DFT results

According to PBEsol on HSE06 geometries, the point defect Sb_N in aluminum nitride (charge +2, spin 1, about Cs symmetry, nucleus: N with 4 Al at 1.87 to 1.90 Å, 3.04 Å from the atom with the most spin) has a ¹⁴N isotropic hyperfine coupling constant of 3.59 MHz, a ¹⁴N anisotropic hyperfine constant b (A∥ = a + 2b) of 1.74 MHz, a ¹⁴N nuclear quadrupole coupling constant of 0.41 MHz and a site spin magnetisation (Voronoi-cell integration) of 0.069 electrons.